First-principles data

initially bare Al(111), then modified (added Br: 4.8 per nm²), recoil ejection of Br from the surface, kick along the outward normal to the Br atom, which has 1 Br-Al bond to the surface and is outermost, 0.83 nm² cell at 0 K, one trajectory after a recoil of 3.912 eV, the departing fragment being the kicked atoms with any ligands that hung on them, less any that have broken away by r²SCAN molecular dynamics => kinetic energy of the leaving fragment in the normal direction, t = 16.99 fs 3.60 eV, kinetic energy of the leaving fragment in the normal direction, t = 36.05 fs 2.84 eV, kinetic energy of the leaving fragment in the normal direction, t = 57.65 fs 1.94 eV, kinetic energy of the leaving fragment in the normal direction, t = 81.03 fs 1.37 eV, kinetic energy of the leaving fragment in the normal direction, t = 108.3 fs 1.19 eV, kinetic energy of the leaving fragment in the normal direction, t = 143.36 fs 0.55 eV
fluorinated m-ZrO2 (001) with bridging F at 7.5 per nm², recoil ejection of ZrF from the surface, 12.28 eV recoil along the outward surface normal applied to ZrF as a unit, bridging ligands included, 4 Zr-O, 1 Zr-F and 1 F-Zr surface bonds, Zr 1.14 Å beneath the topmost atom, 1.07 nm² supercell, T = 0 K, single MD trajectory, fragment taken as the kicked atoms with any ligands carried along, less any that detached by r²SCAN molecular dynamics (remark: may be off, as the trajectory didn't conserve energy well) => kinetic energy of the leaving fragment in the normal direction, t = 13.1 fs 9.82 eV, kinetic energy of the leaving fragment in the normal direction, t = 24.33 fs 7.57 eV, kinetic energy of the leaving fragment in the normal direction, t = 39.8 fs 5.42 eV, kinetic energy of the leaving fragment in the normal direction, t = 56.89 fs 3.79 eV, kinetic energy of the leaving fragment in the normal direction, t = 79.88 fs 1.71 eV, kinetic energy of the leaving fragment in the normal direction, t = 111.5 fs 1.41 eV
GaN(0001) at an Cl coverage of 3/4 relative to the outermost Ga atoms, recoil ejection of Ga from the surface, kick along the outward normal to the Ga atom, which has 3 Ga-N and 2 Ga-Cl bonds to the surface and lies 2.12 Å below the highest atom, 1.05 nm² cell at 0 K, one trajectory after a recoil of 7.093 eV, the departing fragment being the kicked atoms with any ligands that hung on them, less any that have broken away by r²SCAN molecular dynamics (remark: may be off, as the trajectory didn't conserve energy well) => kinetic energy of the leaving fragment in the normal direction, t = 13.47 fs 5.84 eV, kinetic energy of the leaving fragment in the normal direction, t = 25.66 fs 3.54 eV, kinetic energy of the leaving fragment in the normal direction, t = 48.11 fs 1.09 eV, kinetic energy of the leaving fragment in the normal direction, t = 81.8 fs 0.61 eV, kinetic energy of the leaving fragment in the normal direction, t = 123.9 fs 0.16 eV, kinetic energy of the leaving fragment in the normal direction, t = 180.04 fs 0.70 eV
Si(111) with singly terminated top-layer atoms (5.2 per nm² carrying I instead of H, any others keeping H), recoil ejection of SiI from the surface, kick along the outward normal to the group SiI as a whole, which has 3 Si-Si bonds to the surface and whose Si lies 2.45 Å below the highest atom, 1.15 nm² cell at 0 K, one trajectory after a recoil of 29.17 eV, the departing fragment being the kicked atoms with any ligands that hung on them, less any that have broken away by r²SCAN molecular dynamics => kinetic energy of the leaving fragment in the normal direction, t = 8.77 fs 28.31 eV, kinetic energy of the leaving fragment in the normal direction, t = 17.8 fs 26.26 eV, kinetic energy of the leaving fragment in the normal direction, t = 26.93 fs 24.13 eV, kinetic energy of the leaving fragment in the normal direction, t = 36.19 fs 22.74 eV, kinetic energy of the leaving fragment in the normal direction, t = 45.59 fs 21.86 eV, kinetic energy of the leaving fragment in the normal direction, t = 55.16 fs 21.08 eV